DFT results

An O atom (neighbours Ga at 1.86 Å (which has 4 O), In at 2.07 Å (5 O), In at 2.08 Å (6 O); 2.48 Å from the defect) at interstitial H (charge -1; as H on metal; nearest metals In at 1.7 Å, Ga at 2.6 Å, In at 2.7 Å, Ga at 2.8 Å and Zn at 2.8 Å) in amorphous In-Ga-Zn oxide (In:Ga:Zn = 1:4:1) was studied in HSE06 ΔSCF on r2SCAN geometries (remark: not checked against measurements; a learned potential made the glass; usually not the lowest form at this charge; without the cell's charged background, about 0.2 eV higher per unit of positive charge), where its ΔE_B(O 1s) with respect to the pristine-film O average equals -0.21 eV. Within PBEsol ΔSCF on HSE06 geometries, an O atom (bonded to 3 Al at 1.80 to 2.01 Å; 5.1 Å from the defect's centre; 3.2 Å into the amorphous Al2O3 from the interface) at an O vacancy (charge +2; 1.2 Å into the amorphous Al2O3 from the interface) in a stack of amorphous Al2O3 on amorphous InGa3Zn2O8 (remark: atoms' shifts narrowly missed their lab check; one small model of the interface; includes a wider rearrangement of the stack; atoms move off their sites) is found to have an O 1s BE shift (reference: mean peak position inside the amorphous Al₂O₃, defect absent) of 0.40 eV, an initial-state component of the O 1s binding-energy shift, referenced to the average peak position inside the pristine a-Al₂O₃ of 0.67 eV and an O 1s binding energy shift arising from final-state effects, relative to the average line inside the amorphous Al₂O₃ in the absence of the defect of -0.27 eV. An O atom (of a hydroxyl; neighbours Ga at 1.89 Å (which has 4 O), Ga at 1.94 Å (4 O); H at 0.968 Å; 0.97 Å from the defect) at interstitial H (charge +1; as a hydroxyl; nearest metals Ga at 2.5 Å, Ga at 2.6 Å, Ga at 3.1 Å, Ga at 3.4 Å and Ga at 3.5 Å) in Ga-Zn-O in the amorphous phase (Ga:Zn at. ratio 5:1) was studied in LAK ΔSCF on r2SCAN geometries (remark: a learned potential made the glass; without the cell's charged background, about 0.2 eV higher per unit of positive charge), where its ΔE_B(O 1s) with respect to the pristine-film O average equals 2.55 eV. An O atom (of a hydroxyl; neighbours Zn at 2.04 Å (which has 5 O), Zn at 2.10 Å (4 O), Zn at 2.15 Å (4 O), In at 2.63 Å (4 O); H at 0.988 Å; 0.99 Å from the defect) at interstitial H (charge -1; as a hydroxyl; nearest metals Zn at 2.3 Å, Zn at 2.4 Å, Zn at 2.5 Å, Zn at 2.5 Å and Zn at 2.5 Å) in In-Zn-O in the amorphous phase (In:Zn at. ratio 1:3) was studied in HSE06 ΔSCF on r2SCAN geometries (remark: a learned potential made the glass; it may ionize in a larger cell; metals trap two of the electrons, and in HSE06 such forms are almost never as stable as charge +1; without the cell's charged background, about 0.2 eV higher per unit of positive charge), where its ΔE_B(O 1s) with respect to the pristine-film O average equals 1.30 eV. An O atom (bonded to C and Zr; one of 4 alike) of intact adsorbed Zr(OMe)4 on α-Al₂O₃ (0001) (hydroxylated, bridging OH: 15.3 nm⁻²) (coverage = 0.73/nm2) was studied in HSE06 ΔSCF on r2SCAN+rVV10 geometries (remark: not checked against measurements), where its core-level O 1s binding-energy shift (relative to O bonded to C and Zr in gaseous Zr(OMe)4) equals -2.07 eV. An O atom (bonded to 2 Si at 1.60 to 1.66 Å with an angle of 138°; 1.6 Å from the defect's centre; 0.8 Å into the Si from the interface) at a Si dangling bond (backed by two Si and one O) (charge +1; 1.7 Å into the Si from the interface) in a stack of Si(001) with an overlayer of SiO₂ was studied in HSE06 ΔSCF (remark: atoms' shifts narrowly missed their lab check; one small model of the interface), where its O 1s core-level shift relative to the same atom in the defect-free structure equals 0.91 eV. Within PBEsol ΔSCF on HSE06 geometries, an O atom (bonded to 3 Hf at 2.05 to 2.14 Å; 5.1 Å from the defect's centre; 5.8 Å into the amorphous HfO2 from the other interface) at an O vacancy (charge 0; 5.1 Å into the amorphous HfO2 from the interface) in a stack of amorphous HfO₂ film on amorphous Al₂O₃ (remark: atoms' shifts narrowly missed their lab check; one small model of the interface) is found to have an O 1s core-level shift relative to the same atom in the defect-free structure of -0.04 eV, an O 1s core-level shift in the initial-state approximation, with respect to the same atom in the absence of the defect of -0.02 eV and a final-state term of ΔE_B(O 1s) relative to the same atom in the defect-free model of -0.02 eV. Within PBEsol ΔSCF on r2SCAN+rVV10 geometries, an O atom (in CHMnO2; bonded to C and Mn) of the adsorbed product of the step O-Mn(EtCp)* + HCOOH → O-Mn(O2CH)* + EtCpH (earlier: Mn(EtCp)2 binds at O-H and loses EtCp as EtCpH) on OH-terminated α-cristobalite SiO₂(101) bearing 4.9 single Si–OH groups per square nanometer (coverage = 0.61/nm2) (remark: not checked against measurements; the product may have lower forms) is found to have an E_B(O 1s) − E_B(O 1s, O bonded to C in HCOOH gas) of -0.88 eV.